Computed values

Q: What does transition-state theory on optB88-vdW//r2SCAN+rVV10 give for the reaction Ru(tmm)(CO)3 → Ru(tmm)(CO)2* + CO* (Ru(tmm)(CO)3 = tricarbonyl(trimethylenemethane)ruthenium) at a full inhibitor layer of butanethiol (bound by BuSH → C4H9S* + ½ H2; 6.1 per nm²) on bare Cu(111) (1.48 nm² cell, gas at 10 Pa) (remark: not checked against measurements; a structure isn't fully relaxed; a surface atom is drawn up, over an unknown barrier; from a constrained structure, not a true saddle; the inhibitors move aside, over an unknown barrier; with estimated vibrations)?
A: The Arrhenius activation energy of the reaction from the adsorbed state at 250 °C is 3.76 eV, the log10 of the forward rate constant from the adsorbed state (s⁻¹) at 250 °C is -23.2 and the log10 of the reaction probability at 250 °C is -37.6.

Task: estimate the transition-state theory on r2SCAN+rVV10 result for the reaction N-H* + Hf(NMe2)4 → N-Hf(NMe2)3* + HNMe2 (Hf(NMe2)4 = tetrakis(dimethylamido)hafnium) at a full inhibitor layer of methanesulfonic acid (bound by MeSO3H + NH2* → CH3SO3* + NH3; 3.4 per nm²) on amorphous Si3N4 with surface densities of 4.3 NH2 and 4.3 NH per nm² (surface cell area 1.16 nm², p = 10 Pa) (remark: not checked against measurements; its edge-sharing tetrahedra may be unusually reactive; one patch of a glass that a learned potential made; the slab has a lower form; with estimated vibrations).
Answer: Arrhenius activation energy of the reaction from the adsorbed state at 250 °C 2.10 eV, log10(A / s⁻¹) for the reaction from the adsorbed state at 250 °C 13.1, log10 of the forward rate constant from the adsorbed state (s⁻¹) at 250 °C -7.2 and log10 of the reaction probability at 250 °C -23.6

Q: What does transition-state theory on rev-vdW-DF2//r2SCAN+rVV10 give for the reaction O-H* + Mo(C6H6)2 → O-Mo(C6H6)(C6H6·H)* on SiOCH model surface of methylated a-SiO2 (2.8 Si-CH3/nm², 1.4 OH/nm²) (surface cell area 1.45 nm², p = 10 Pa) (remark: this method missed its lab check on sticking probabilities; a lower path may exist; one patch of a glass that a learned potential made; the slab may have a lower form)?
A: The Arrhenius activation energy of the reaction from the adsorbed state at 250 °C is 1.32 eV, the log10 of the forward rate constant from the adsorbed state (s⁻¹) at 250 °C is -0.6 and the decadic logarithm of the reverse reaction rate constant, k in s⁻¹, at 250 °C is 3.2.

Task: estimate the transition-state theory on rev-vdW-DF2//r2SCAN+rVV10 result for the reaction O-H* + SiMe2(C2H4CF3)(NMe2) → O-SiMe2(C2H4CF3)* + HNMe2 (SiMe2(C2H4CF3)(NMe2) = (dimethylamino)dimethyl(3,3,3-trifluoropropyl)silane) on amorphous Al2O3 with 7.2 OH per nm² (1.11 nm² cell, gas at 10 Pa) (remark: this method missed its lab check on sticking probabilities; a higher saddle may lie on the way; one patch of a glass that a learned potential made; the saddle covers only part of the step; the slab has a lower form).
Answer: Arrhenius activation energy of the reaction from the adsorbed state at 250 °C 0.77 eV, log10 of the forward rate constant from the adsorbed state (s⁻¹) at 250 °C 4.0, decadic logarithm of the reverse reaction rate constant, k in s⁻¹, at 250 °C 12.6 and log10 of the reaction probability at 250 °C -6.7

Q: What does transition-state theory on rev-vdW-DF2//r2SCAN+rVV10 give for the reaction [C5H14NSi]* + SiH2I2 → I* + [C5H14NSi]SiH2I* at a full inhibitor layer of (dimethylamino)trimethylsilane (bound by SiMe3(NMe2) → SiC5H14N* + ½ H2; 2.0 per nm²) on bare tungsten(110) (surface cell area 1.48 nm², p = 10 Pa) (remark: not checked against measurements; with estimated vibrations)?
A: The Arrhenius activation energy of the reaction from the adsorbed state at 400 °C is 0.67 eV, the log10 of the forward rate constant from the adsorbed state (s⁻¹) at 400 °C is 7.9 and the log10 of the reaction probability at 400 °C is -7.1.

Task: estimate the transition-state theory on r2SCAN+rVV10 result for the reaction Ru(tmm)(CO)3 → Ru(tmm)(CO)2* + CO (Ru(tmm)(CO)3 = tricarbonyl(trimethylenemethane)ruthenium) at a full inhibitor layer of (dimethylamino)trimethylsilane (bound by SiMe3(NMe2) + H* → SiC3H9* + C2H7N; 3.9 per nm²) on a-Ta2O5 slab with 4.7 surface OH per nm² (surface cell area 1.27 nm², p = 10 Pa) (remark: not checked against measurements; from a constrained structure, not a true saddle; one patch of a glass that a learned potential made; the slab has a lower form; with estimated vibrations).
Answer: Arrhenius activation energy of the reaction from the adsorbed state at 250 °C 5.91 eV, log10(A / s⁻¹) for the reaction from the adsorbed state at 250 °C 12.8, log10 of the forward rate constant from the adsorbed state (s⁻¹) at 250 °C -44.1 and log10 of the reaction probability at 250 °C -57.6

Task: estimate the transition-state theory on r2SCAN+rVV10 result for the reaction H2 → H* + H* on H/Co(0001) (θ = 1 ML, fcc hollows) (surface cell area 0.84 nm², p = 10 Pa) (remark: this method missed its lab check on barriers).
Answer: Arrhenius activation energy of the reaction from the adsorbed state at 250 °C 1.17 eV, log10(A / s⁻¹) for the reaction from the adsorbed state at 250 °C 9.1, log10 of the forward rate constant from the adsorbed state (s⁻¹) at 250 °C -2.2, decadic logarithm of the reverse reaction rate constant, k in s⁻¹, at 250 °C 12.7 and log10 of the reaction probability at 250 °C -14.1

Q: What does transition-state theory on rev-vdW-DF2//r2SCAN+rVV10 give for the reaction O-H* + Ru(EtCp)(NC4H4) → O-Ru(EtCp)* + pyrrole (Ru(EtCp)(NC4H4) = (ethylcyclopentadienyl)(pyrrolyl)ruthenium) on hydroxylated m-ZrO2(-111), bridging OH coverage 4.5 nm⁻² (surface cell area 1.33 nm², p = 10 Pa) (remark: this method missed its lab check on sticking probabilities; a higher saddle may lie on the way; a lower path may exist)?
A: The Arrhenius activation energy of the reaction from the adsorbed state at 250 °C is 1.49 eV, the log10 of the forward rate constant from the adsorbed state (s⁻¹) at 250 °C is -0.3, the decadic logarithm of the reverse reaction rate constant, k in s⁻¹, at 250 °C is 3.9 and the log10 of the reaction probability at 250 °C is -6.4.

Q: What does transition-state theory on rev-vdW-DF2//r2SCAN+rVV10 give for the reaction C6H11O* + H2O → C6H12O + OH* at a full inhibitor layer of 3-hexyne (bound by hexyne + H* → C6H11*; 2.5 per nm²) on amorphous HfO2 with 6.7 OH per nm² (1.19 nm² cell, gas at 10 Pa) (remark: r2SCAN+rVV10 missed its lab check on layers' densities and losses; one patch of a glass that a learned potential made)?
A: The Arrhenius activation energy of the reaction from the adsorbed state at 250 °C is 0.72 eV, the log10 of the forward rate constant from the adsorbed state (s⁻¹) at 250 °C is 5.8, the decadic logarithm of the reverse reaction rate constant, k in s⁻¹, at 250 °C is 13.0 and the log10 of the reaction probability at 250 °C is -3.1.

Task: estimate the transition-state theory on rev-vdW-DF2//r2SCAN+rVV10 result for the reaction Ru(cymene)(chd) → Ru(cymene)* + chd (Ru(cymene)(chd) = (1,3-cyclohexadiene)(p-cymene)ruthenium) on amorphous WO3 with 4.1 OH/nm² (model of the native oxide on W) (surface cell area 1.46 nm², p = 10 Pa) (remark: this method missed its lab check on sticking probabilities; a lower path may exist; an electron probably moves on adsorption; an upper limit; from a constrained structure, not a true saddle; one patch of a glass that a learned potential made; the adsorbed molecule is an ion; with estimated vibrations).
Answer: Arrhenius activation energy of the reaction from the adsorbed state at 250 °C 1.83 eV and log10 of the forward rate constant from the adsorbed state (s⁻¹) at 250 °C -4.1

Task: estimate the transition-state theory on optB88-vdW//r2SCAN+rVV10 result for the reaction Hf(NMe2)4 → C8H23HfN4* + H* (by C-H scission; Hf(NMe2)4 = tetrakis(dimethylamido)hafnium) at a full inhibitor layer of 1-hexyne (bound by BuCCH → C6H9* + ½ H2; 6.3 per nm²), less one molecule per cell, on bare ruthenium(0001) (surface cell area 1.57 nm², p = 10 Pa) (remark: not checked against measurements; from a constrained structure, not a true saddle; with estimated vibrations).
Answer: Arrhenius activation energy of the reaction from the adsorbed state at 250 °C 4.09 eV, log10 of the forward rate constant from the adsorbed state (s⁻¹) at 250 °C -30.8 and log10 of the reaction probability at 250 °C -43.4

Q: What does transition-state theory on rev-vdW-DF2//r2SCAN+rVV10 give for the reaction HfCl4 → HfCl4* (between the inhibitors) at a full inhibitor layer of trimethoxy(propyl)silane (bound by Si(nPr)(OMe)3 → SiC5H13O2* + CH2O* + ½ H2; 2.0 per nm²) on bare molybdenum(110) (surface cell area 1.54 nm², p = 10 Pa) (remark: not checked against measurements; from a constrained structure, not a true saddle; the inhibitors move aside, over an unknown barrier; the top may be a constrained point on the way into the layer; with estimated vibrations)?
A: The Arrhenius activation energy of the reaction from the adsorbed state at 250 °C is 0.61 eV, the log10 of the forward rate constant from the adsorbed state (s⁻¹) at 250 °C is 6.2, the decadic logarithm of the reverse reaction rate constant, k in s⁻¹, at 250 °C is -4.2 and the log10 of the reaction probability at 250 °C is -7.2.

Task: estimate the transition-state theory on r2SCAN+rVV10 result for the reaction Ru(tmm)(CO)3 → C7H5O3Ru* + H* (by C-H scission; Ru(tmm)(CO)3 = tricarbonyl(trimethylenemethane)ruthenium) at a full inhibitor layer of butanethiol (bound by BuSH → C4H9S* + ½ H2; 5.4 per nm²), less one molecule per cell, on bare Pt(111) (1.67 nm² cell, gas at 10 Pa) (remark: not checked against measurements; an unconfirmed saddle; with estimated vibrations).
Answer: Arrhenius activation energy of the reaction from the adsorbed state at 250 °C 1.18 eV, log10(A / s⁻¹) for the reaction from the adsorbed state at 250 °C 11.8, log10 of the forward rate constant from the adsorbed state (s⁻¹) at 250 °C 0.4, decadic logarithm of the reverse reaction rate constant, k in s⁻¹, at 250 °C 8.5 and log10 of the reaction probability at 250 °C -12.8

Task: estimate the transition-state theory on optB88-vdW//r2SCAN+rVV10 result for the reaction HfCp(OMe)3 → Hf(C5H5)(OMe)2* + OMe* (HfCp(OMe)3 = (cyclopentadienyl)trimethoxohafnium) on bare TiN(100) surface (surface cell area 1.16 nm², p = 10 Pa) (remark: r2SCAN+rVV10 missed its lab check on sticking probabilities; crowded by its periodic images).
Answer: Arrhenius activation energy of the reaction from the adsorbed state at 250 °C 1.33 eV, log10 of the forward rate constant from the adsorbed state (s⁻¹) at 250 °C 0.6, decadic logarithm of the reverse reaction rate constant, k in s⁻¹, at 250 °C 5.9 and log10(r_fwd / s⁻¹) per site at 250 °C, reverse reaction neglected 0.6

Q: What does transition-state theory on rev-vdW-DF2//r2SCAN+rVV10 give for the reaction O-H* + HfCl4 → O-HfCl3* + HCl at a full inhibitor layer of ethanol (bound by EtOH + OH* → C2H5O* + H2O; 4.1 per nm²), less one molecule per cell, on a-TiO2 slab with 4.1 surface OH per nm² (surface cell area 1.46 nm², p = 10 Pa) (remark: not checked against measurements; from a constrained structure, not a true saddle; one patch of a glass that a learned potential made; the products lie above the transition state; with estimated vibrations)?
A: The Arrhenius activation energy of the reaction from the adsorbed state at 250 °C is 0.79 eV, the log10 of the forward rate constant from the adsorbed state (s⁻¹) at 250 °C is 5.5 and the log10 of the reaction probability at 250 °C is 0.0.

Task: estimate the transition-state theory on optB88-vdW//r2SCAN+rVV10 result for the reaction HfCl4 → HfCl3* + Cl* on hydroxylated hexagonal La2O3(0001) (10.0 OH/nm²) (surface cell area 1.20 nm², p = 10 Pa) (remark: r2SCAN+rVV10 missed its lab check on sticking probabilities; includes a rearrangement of the surface; other bonds change too; the slab has a lower form; the surface has many forms, and lower ones may exist).
Answer: Arrhenius activation energy of the reaction from the adsorbed state at 250 °C 0.71 eV, log10 of the forward rate constant from the adsorbed state (s⁻¹) at 250 °C 6.1 and log10(r_fwd / s⁻¹) per site at 250 °C, reverse reaction neglected 4.1